[Ge(C2H4NO2)2(OH)3]⁻ dissolved in water, octahedral, singlet, ligand bound by 2 amine N and 1 carboxyl O; ligand, in any protonation state: glycinate; ωB97M-V/SMD//B3LYP-D4 with no outer waters; q_IAO(Ge): 1.63 e; mean intrinsic atomic orbital charge per glycinate ligand: -0.51 e; average OH ligand charge (IAO): -0.54 e; most positive IAO partial charge among the hydrogen atoms: 0.392 e
Ge(C2H2O3)(OH)4²⁻ ion in water solution, octahedral, singlet, ligand bound by 1 alcohol O and 1 carboxyl O; ligand, in any protonation state: glycolate; ωB97M-V/SMD//B3LYP-D4 with no outer waters; q_IAO(Ge): 1.64 e; intrinsic atomic orbital charge on the glycolate ligand: -1.32 e; average OH ligand charge (IAO): -0.58 e; most positive IAO partial charge among the hydrogen atoms: 0.381 e